r²SCAN+rVV10 run on C15H8Cl5NO in P-1 finished: electron density-of-states effective mass = 4.7 m₀, conduction-band effective DOS at 300 K = 2.6e+20 cm^-3, energy difference between the first and second conduction bands = 0.02 eV, mh* = 40 m₀, hole density-of-states effective mass = 12 m₀, hole effective density of states (Nv) at 300 K = 1e+21 cm^-3
r²SCAN run on TaO in Pm-3m finished: unscreened intraband plasma energy = 5.37 eV, lowest plasmon energy = 13.42 eV, percentage of solar radiation absorbed by an opaque slab = 44 %, visible transmittance T_vis at a film thickness of 10 nm = 28 %, ⟨ε2^inter⟩ (800–2500 nm) = 18